Computed values

When N in a subsurface interstitial site of stepped Rh(211) (1.4 N atoms/nm², most stable site up to 2.15 Å deep) is calculated with rev-vdW-DF2, the maximum host-atom displacement is 0.83 Å and the host-lattice distortion energy E_dist is 1.32 eV.
When atomic B on the Si-terminated C49-TiSi2(021) surface (axes a < c < b, 1.2 B atoms/nm², most stable site) is calculated with rev-vdW-DF2 (remark: the real surface would probably be partly covered by its own adatoms), the maximum host-atom displacement is 0.21 Å and the host-lattice distortion energy E_dist is 0.22 eV.
When Cl adsorbed on Si/Ti-terminated Ti5Si3(0001) (2.1 Cl atoms/nm², most stable site) is calculated with rev-vdW-DF2, the maximum host-atom displacement is 0.13 Å and the host-lattice distortion energy E_dist is 0.15 eV.
We ran rev-vdW-DF2 on atomic O on the Si-terminated hexagonal MoSi2(10-11) surface (the most weakly bound atom of an adsorbed layer of 9.8 O atoms/nm² (7 per cell), with the others left on the surface, most stable site) (remark: the layer reconstructs the surface, and other reconstructions may be lower) and found that its maximal host-lattice displacement u_max produced jointly by all O atoms in the cell is 1.52 Å and its elastic energy stored in the cell's host lattice by all its oxygen atoms is 4.29 eV.
We ran rev-vdW-DF2 on O absorbed interstitially just under the (10-11) surface of Ru (1.5 O atoms/nm², most stable site 2.15 to 4.3 Å deep) and found that its maximum host-atom displacement is 0.39 Å and its host-lattice distortion energy E_dist is 2.00 eV.